DFT results

[PBEsol] Ta8Zr3Nb [C2/m]: density of states within about 0.4 eV of the Fermi energy = 1.379 states/eV per atom, Hill-averaged shear modulus G_H = 49.82 GPa, modulus of elasticity (Hill average) = 135.3 GPa, maximum zone-centre phonon frequency ω_max of the modelled cell = 176.4 cm^-1, excess enthalpy over a mechanical mixture of I4/mmm Ta₂Nb and I4/mmm Ta₂Zr = 19.18 meV atom⁻¹, isotropic Poisson ratio (VRH) = 0.358
[r2SCAN+D4] InAl5N4P2 [P3m1], on the lattice of GaAl5N4P2: density of states within about 0.4 eV of the Fermi energy = 0.111 states/eV per atom
[PBEsol] tetragonal Lu₁₀CuAu [I4/mmm]: density of states within about 0.4 eV of the Fermi energy = 1.236 states/eV per atom, Hill-averaged shear modulus G_H = 30.02 GPa, modulus of elasticity (Hill average) = 75.64 GPa, C11 = 86.68 GPa, C12 = 37.54 GPa, C13 = 36.94 GPa
[HSE06] orthorhombic YZnPtGe₂ [F222]: density of states within about 0.4 eV of the Fermi energy = 0.170 states/eV per atom, maximum zone-centre phonon frequency ω_max of the modelled cell = 290.8 cm^-1
[OFR2] monoclinic Mg₂Au₂Al [C2/m]: density of states within about 0.4 eV of the Fermi energy = 0.289 states/eV per atom
[AM05] monoclinic In₆BiSbTe₄ [C2/m]: density of states within about 0.4 eV of the Fermi energy = 0.360 states/eV per atom
[WC] Ti6Mn3TlIn2 [Cmmm]: density of states within about 0.4 eV of the Fermi energy = 0.631 states/eV per atom
[PBEsol] Hf5TiS6 [P-62m], -1% biaxial strain in the (0001) plane: density of states within about 0.4 eV of the Fermi energy = 0.155 states/eV per atom, E_strained − E_unstrained = 2.740 meV atom⁻¹, average in-plane stress (σ_xx + σ_yy)/2 (tensile > 0) = -2.622 GPa
[r2SCAN+SOC] tetragonal Hf₈In [I4/mmm]: density of states within about 0.4 eV of the Fermi energy = 0.954 states/eV per atom
[PBEsol] SrCaPt2Ge2Si4 [Amm2]: density of states within about 0.4 eV of the Fermi energy = 0.296 states/eV per atom, Hill-averaged shear modulus G_H = 44.07 GPa, modulus of elasticity (Hill average) = 115.6 GPa, maximum zone-centre phonon frequency ω_max of the modelled cell = 419.7 cm^-1, excess enthalpy over a mechanical mixture of I4mm CaPtGeSi₂ and I4mm SrPtGeSi₂ = 1.973 meV atom⁻¹, isotropic Poisson ratio (VRH) = 0.312
[PBEsol] tetragonal LaRuCoB₂ [I4̄m2]: density of states within about 0.4 eV of the Fermi energy = 0.482 states/eV per atom
[r2SCAN+rVV10] tetragonal Ti₃FeRh₂ [P4/mmm]: density of states within about 0.4 eV of the Fermi energy = 0.806 states/eV per atom